{"compound": "Ge5SSeTe3", "space_group": "Cm, no. 8", "system": "uniaxial strain ε = +2% along [010]", "method": "DFT (PBE)", "harmonic mean of the directional hole effective masses [mₑ]": 0.200, "ΔE vs. the undeformed cell [meV/atom]": 2.028, "uniaxial stress (+ tensile, − compressive) [GPa]": 1.335}